Calculations on Co4PtNi in P6/mmm with DFT-PBEsol yield a volume of 11.4 Å³ per atom.